(100)-oriented C2 Ni1 Y1 surface [Amm2], nonmagnetic calculation by r2SCAN -> surface formation energy 1.89 J m⁻²
WMo3 [Fm-3m], (110) surface by r2SCAN -> surface formation energy 3.15 J m⁻²
(110)-oriented Ga1 O5 Sc1 Sr2 surface [Ima2] by r2SCAN -> surface formation energy 1.40 J m⁻²
VCo2Ni [R-3m], (10-11) surface by r2SCAN -> surface formation energy 2.77 J m⁻²
(110)-oriented Al1 Cu1 Hg2 Te4 surface [I-4] by r2SCAN+rVV10 -> surface formation energy 0.53 J m⁻²
(101)-oriented N2 W1 Y1 surface [Pnma] by r2SCAN+rVV10 -> surface formation energy 2.38 J m⁻²
MgCdSn2P4 [I-4], (101) surface by r2SCAN -> surface formation energy 0.76 J m⁻²
(110)-oriented Ni2 P3 V1 surface [Pmc21], nonmagnetic calculation by r2SCAN -> surface formation energy 1.13 J m⁻²
(010)-oriented Cd1 Rh1 Sr1 surface [P21/c] by r2SCAN -> surface formation energy 0.83 J m⁻²
ScHf2NbCo8 [R3m], (01-12) surface, no spin by PBEsol -> surface formation energy 2.74 J m⁻²
TaI4 (tantalum(IV) iodide) [C2/m], (10-1)-oriented surface by r2SCAN+rVV10 -> surface formation energy 0.14 J m⁻²
(211)-oriented B4 Mo1 Y1 surface [Pbam] by r2SCAN -> surface formation energy 2.48 J m⁻²
MgZnTi2O6 [R3], (01-15) surface by r2SCAN -> surface formation energy 1.23 J m⁻²
P2S3 (diphosphorus trisulfide) [Pnma], (110)-oriented surface by r2SCAN+rVV10 (remark: perhaps lowered by a distortion) -> surface formation energy 0.19 J m⁻²
(121)-oriented Fe1 Ni4 surface [I4/m] by r2SCAN -> surface formation energy 2.15 J m⁻²
(115)-oriented B10 Rh14 Sr5 surface [Fmmm] by r2SCAN -> surface formation energy 1.61 J m⁻²